Computed values

Formula	Symmetry	System	Method	Remark	Result
Ta₄Nb₄As₃P₅	Pm, no. 6	uniaxial ε_[100] = +1.6%, ε_⊥ = 0	PBE	-	near-Fermi-level density of states (DOS, window half-width ≈ 0.4 eV) 0.245 states/eV per atom; strain energy 3.944 meV atom⁻¹; σ_uniaxial (tensile > 0) 4.933 GPa
ScNi₆C₂Te₂	Pm, no. 6	-	PBE	-	near-Fermi-level density of states (DOS, window half-width ≈ 0.4 eV) 0.567 states/eV per atom
TaNb₃V₂N₆	P3m1, no. 156	(0001) biaxial strain, ε = +1.5%	r²SCAN	-	near-Fermi-level density of states (DOS, window half-width ≈ 0.4 eV) 0.164 states/eV per atom; strain energy 10.29 meV atom⁻¹; average in-plane normal stress (+ tensile, − compressive) 10.89 GPa
WNb₂ReS₈	Pmm2, no. 25	(001) biaxial strain, ε_∥ = -3%, ε_⊥ = 0	optB88-vdW	-	near-Fermi-level density of states (DOS, window half-width ≈ 0.4 eV) 0.272 states/eV per atom
Ge₂Si₅C₅	Cm, no. 8	at 16 gigapascals	r²SCAN	doubtful: the cells may differ in a second way, such as a distortion that only some of them made, so their differences needn't come from the stated change	near-Fermi-level density of states (DOS, window half-width ≈ 0.4 eV) 0.235 states/eV per atom
Ta₄SnSe₁₀	R3m, no. 160	(0001) biaxial strain, ε = +2.4%	LDA	doubtful	near-Fermi-level density of states (DOS, window half-width ≈ 0.4 eV) 0.645 states/eV per atom
Ta₃Ni₈Al	R3m, no. 160	-	revPBE	-	near-Fermi-level density of states (DOS, window half-width ≈ 0.4 eV) 1.006 states/eV per atom
Ti₂O₃	P3̄1c, no. 163	-	PBEsol	-	near-Fermi-level density of states (DOS, window half-width ≈ 0.4 eV) 0.660 states/eV per atom; degree of spin polarisation around E_F 1.47 %; largest atomic spin magnetic moment 0.046 μ_B
ordered Hf₀.₇₅Zr₀.₂₅N	P1̄, no. 2	ordered C2/m structure with 42% unlike-atom pairs	PBEsol	-	near-Fermi-level density of states (DOS, window half-width ≈ 0.4 eV) 0.287 states/eV per atom
SnGeSi₄As₈	Pm, no. 6	-	r2SCAN+rVV10	-	near-Fermi-level density of states (DOS, window half-width ≈ 0.4 eV) 0.243 states/eV per atom
FePt2Ni9	P4/mmm	+2% uniaxial strain along [001]	LDA	-	near-Fermi-level density of states (DOS, window half-width ≈ 0.4 eV) 1.404 states/eV per atom; degree of spin polarisation around E_F -46.45 %; largest atomic spin magnetic moment 2.812 μ_B
LiSr₃IrO₆	R3̄c, no. 167	-	PBEsol	-	near-Fermi-level density of states (DOS, window half-width ≈ 0.4 eV) 0.401 states/eV per atom; degree of spin polarisation around E_F -47.42 %; largest atomic spin magnetic moment 1.066 μ_B